DFT-r2SCAN predicts that the (10-10) surface of ScCl3 (P-31m) has a surface energy of 0.29 J/m².
r2SCAN+rVV10 gives Sn3Se3S (P21/m) a formation energy of -0.45 eV per atom.
DFT-PBEsol predicts that rhombohedral tetratin triphosphide (R-3m) has a net magnetic moment of 0.00 μB per atom.
DFT-r2SCAN gives the (11-20) surface plane of hexagonal Pd5Ba (P6/mmm) a surface energy of 1.26 J/m².
DFT-PBEsol predicts that orthorhombic iron disilicide (Cmce) has a density of 5.10 g/cm³ and an energy above competing phases of -90 meV/atom. In the lab, it shows a density of 4.93 g/cm³ (β, 300 K).
r2SCAN+U predicts that monoclinic Zr8Al4Fe3Ca12SbSi4O48 (C2) (remark: the magnetic order is undecided) has a largest atomic moment of 3.79 μB, a magnetisation of 0.00 T and a lead of parallel spins over the best other order of -6 meV per magnetic atom.
DFT-r2SCAN gives hexagonal PbPdGd (P-62m) (remark: the magnetic order is undecided) a net magnetic moment of 0.00 μB per atom.
r2SCAN+rVV10 gives tetragonal Bi2Cu2La (P4/nmm) (ISPIN = 1) a volume of 23.5 Å³ per atom.
TASK gives orthorhombic TaMg2N3 (Cmc21) a calculated band gap of 3.96 eV.
r2SCAN+rVV10 predicts that tetragonal GaNi2Zr2Sb (I-42d) has a shear modulus of 83 GPa and a Young's modulus of 209 GPa.
r2SCAN+rVV10 predicts that the (0001) surface plane of rhombohedral Bi2Te2S (R-3m) has a surface energy of 0.15 J/m².
DFT-r2SCAN gives the (110) surface plane of orthorhombic Bi3Au2Na3 (Cmcm) a work function of 3.63 eV.
DFT-r2SCAN predicts that the (111) surface plane of tetragonal Al2GaTi (P4/mmm) has a work function of 4.38 eV.
r2SCAN+rVV10 gives cubic HgEr2S4 (Fd-3m) a density of 6.39 g/cm³ and an energy above competing phases of 10 meV/atom.
DFT-r2SCAN gives monoclinic Co6NS8 (Cm) (ISPIN = 1) a density of 4.98 g/cm³, a cohesive energy of 4.08 eV/atom and a states at Fermi level of 0.607 per eV per atom.
DFT-r2SCAN predicts that the (101) surface of ZrMnSi2 (Immm) (remark: on (101), nearest to Mn) has a barrier to splitting adsorbed H2 in r2SCAN of 0.01 eV, an energy of H2's fragments side by side in r2SCAN of -1.36 eV and a transition-state energy for splitting H2 in r2SCAN of -0.24 eV.